Ag [Fm-3m], sheared along [110] on (001), cell otherwise free to relax
functional: DFT (r2SCAN)
lowest phonon frequency (over a small supercell's wavevectors without the translations, negative if imaginary, at 10.5% shear strain): 1.23 THz

TaC [Fm-3m], in shear on (001) along [110], other stresses relaxed
functional: DFT (r2SCAN)
lowest phonon frequency (over a small supercell's wavevectors without the translations, negative if imaginary, at 14% shear strain): 2.00 THz
lowest phonon frequency (over a small supercell's wavevectors without the translations, negative if imaginary, at 17.5% shear strain): 1.30 THz

NbSi2 [P6222], C40-type structure, tensile axis [10-10], uniaxial stress state
functional: DFT (r2SCAN)
lowest phonon frequency (over a small supercell's wavevectors without the translations, negative if imaginary, at 15% tensile strain): 2.71 THz

CdS [F-43m], in tension along [100], other stresses relaxed
functional: DFT (r2SCAN)
remark: past the first instability in r2SCAN
lowest phonon frequency (over a small supercell's wavevectors without the translations, negative if imaginary, at 25% tensile strain): 0.95 THz
lowest phonon frequency (over a small supercell's wavevectors without the translations, negative if imaginary, at 27.5% tensile strain): 0.92 THz
lowest phonon frequency (over a small supercell's wavevectors without the translations, negative if imaginary, at 30% tensile strain): 0.90 THz
lowest phonon frequency (over a small supercell's wavevectors without the translations, negative if imaginary, at 45% tensile strain): -6.22 THz

SiO2 [P42/mnm], rutile-type, tension parallel to [001] (other stress components fully relaxed)
functional: DFT (r2SCAN)
remark: past the first instability in r2SCAN
lowest phonon frequency (over a small supercell's wavevectors without the translations, negative if imaginary, at 17.5% tensile strain): -4.38 THz
lowest phonon frequency (over a small supercell's wavevectors without the translations, negative if imaginary, at 20% tensile strain): -6.66 THz